At the DD-RSH-CAM level, In on B's site in Al7BN8 (Cm) (an ordered alloy) (remark: a charge may not be stable; the carriers may be the host's own; a further charge may be stable) shows a minimum stable charge q_min of -4 e.
According to DD-RSH-CAM, Ir on Al's site in ScAl7N8 (Cm) (an ordered alloy, on the 2a site with 4 N neighbours at a mean 1.91 Å) (remark: a charge may not be stable) has a minimum stable charge q_min of -4 e.
According to DD-RSH-CAM, a Zn interstitial defect in cubic ordered AlSb₀.₇₅As₀.₂₅ (No. 215) (alloy with an ordered atomic arrangement) (remark: a further charge may be stable; a lower state may be missing; this method missed its lab check) has a minimum stable charge q_min of 0.00 e.
At the DD-RSH-CAM level, Sb on Al's site in luzonite Ga3AlAs4 (P-43m) (an ordered alloy) (remark: a charge may not be stable) shows a minimum stable charge q_min of -1 e.
At the DD-RSH-CAM level, a Mn interstitial defect in alpha-aluminium fluoride (remark: a lower state may be missing; a further charge may be stable; this method missed its lab check) shows a minimum stable charge q_min of -3 e.
According to HSE06, a Nb-for-Al substitution in B3 aluminum antimonide (remark: a charge may not be stable; a further charge may be stable) has a minimum stable charge q_min of -2 e.
At the DD-RSH-CAM level, a Gd-for-B substitution in cubic BN (boron nitride) (No. 216) shows a minimum stable charge q_min of 0.00 e.
At the r²SCAN with HSE06 band edges level, interstitial Cu in Ga7AlAs8 (F-43m) (an ordered alloy) (remark: a lower state may be missing; a charge may not be stable; the guest may have taken a host atom's site; a further charge may be stable) shows a minimum stable charge q_min of -1 e.
At the r²SCAN with HSE06 band edges level, a Mo interstitial defect in baddeleyite (zirconium dioxide) (remark: a lower state may be missing; a charge may not be stable) shows a minimum stable charge q_min of -2 e.
According to HSE06, Pd on Ga's site in zinc-blende GaP (F-43m) (remark: a charge may not be stable) has a minimum stable charge q_min of -3 e.
According to DD-RSH-CAM, a S-for-N substitution in orthorhombic Si₂CN₄ (silicon carbodiimide nitride) (No. 41) (Wyckoff 8b site, 1-fold coordinated by C, mean neighbour distance 1.21 Å) (remark: a charge may not be stable; the carriers may be the host's own; this method missed its lab check) has a minimum stable charge q_min of -3 e.
According to r²SCAN with HSE06 band edges, a Cr interstitial defect in YAG (YAG) (remark: a lower state may be missing; a further charge may be stable) has a minimum stable charge q_min of 0.00 e.
According to DD-RSH-CAM, a Fe-for-Zr substitution in rhombohedral Pb₂ZrTiO₆ (PZT 50/50) (No. 160) (remark: the carriers may be the host's own; a charge may not be stable; this method missed its lab check) has a minimum stable charge q_min of -4 e.
According to HSE06, interstitial Pd in orthorhombic Sb2Se3 (Pnma) (remark: a lower state may be missing; a further charge may be stable; this method missed its lab check) has a minimum stable charge q_min of -2 e.
At the DD-RSH-CAM level, W on Zr's site in ZrSiO4 (I41/amd) (remark: the carriers may be the host's own; a charge may not be stable) shows a minimum stable charge q_min of -2 e.
At the HSE06 level, In on Bi's site in Aurivillius-phase SrBi2Ta2O9 (Cmc21) (remark: a further charge may be stable; a lower state may be missing) shows a minimum stable charge q_min of -2 e.
At the r²SCAN with HSE06 band edges level, a Ru interstitial defect in magnesium aluminate spinel (remark: a lower state may be missing) shows a minimum stable charge q_min of -2 e.
At the r²SCAN with HSE06 band edges level, a K-for-B substitution in cubic boron phosphide (remark: a charge may not be stable) shows a minimum stable charge q_min of -2 e.
According to DD-RSH-CAM, Rh on Ti's site in tetragonal PbTiO3 (P4mm) (remark: a lower state may be missing) has a minimum stable charge q_min of -3 e.
According to DD-RSH-CAM, a W-for-Hf substitution in ordered Hf₀.₅Zr₀.₅O₂ (No. 2) (alloy with an ordered atomic arrangement) (remark: the carriers may be the host's own; a charge may not be stable) has a minimum stable charge q_min of -4 e.
At the r²SCAN with HSE06 band edges level, a Ru-for-In substitution in cubic ordered In₀.₂₅Al₀.₇₅P (No. 215) (alloy with an ordered atomic arrangement) (remark: a charge may not be stable) shows a minimum stable charge q_min of -2 e.
At the HSE06 level, a Mo-for-Zn substitution in cubic ordered Mg₀.₂₅Zn₀.₇₅Se (No. 215) (alloy with an ordered atomic arrangement) (remark: a charge may not be stable) shows a minimum stable charge q_min of -1 e.
According to r²SCAN with HSE06 band edges, a Co interstitial defect in A-type lanthana (remark: a lower state may be missing; a charge may not be stable; a further charge may be stable) has a minimum stable charge q_min of -3 e.
At the HSE06 level, Pd on Bi's site in rhombohedral Bi2Te3 (R-3m) (remark: a charge may not be stable; this method missed its lab check) shows a minimum stable charge q_min of -3 e.